Computed values

crystal, space group, case, theory, remark, result
VScO3, "R-3, rhombohedral", -, DFT (LDA), -, DOS near E_F (about ±0.2 eV) 0.612 states/eV per atom; spin polarization near the Fermi level 99.25 %; maximum spin magnetic moment on a single atom 1.733 Bohr magnetons
Mg2PtGdLa5, "Amm2, orthorhombic", -, DFT (PBEsol), -, calculated band gap 0.00 eV
NiV5, "Cmmm, orthorhombic", -, hybrid DFT (HSE06), -, DOS near E_F (about ±0.2 eV) 0.788 states/eV per atom
NiRu (11-20), "P3m1, trigonal", 3.9 Å slab, PET-OMat-S (machine-learned potential), -, surface energy 2.58 J/m²
Sr4Hf3TiO12, P-1, "N substituting for O (site 5 of 6), 1 in 24", SevenNet-l3i5+D3(BJ) (machine-learned potential), -, substitution energy 5.36 eV
In3Rh2La2, "C2/m, monoclinic", -, N12, -, DOS near E_F (about ±0.2 eV) 0.675 states/eV per atom
In3Cu2RhMg3 (10-10), "P-62m, hexagonal", 13.1 Å slab, hybrid DFT (HSE06), -, calculated band gap 0.00 eV
CrCo5Ga4, P4/mmm, "(101) surface, 8.3 Å film", optPBE-vdW, -, net magnetization 0.41 μB/atom
Cu3PS4, I-42m, "Ge substituting for P, 1 in 4", hybrid DFT (HSE06), doubtful: it includes the strain energy of another functional's geometry, substitution energy 0.30 eV
CrMo2TaN2, "P4mm, tetragonal", "lead-for-tantalum substitution, 1 out of 4", DFT (r2SCAN), doubtful: it includes the strain energy of another functional's geometry, substitution energy 6.66 eV
dimagnesium tricarbide (100), "C2/m, monoclinic", 4.7 Å slab, DFT (LDA), -, conduction band minimum below the vacuum level 3.15 eV
Zn6Cd4Se3STe6, "Cm, monoclinic", -, Stillinger-Weber (force field), -, incompressibility 56 GPa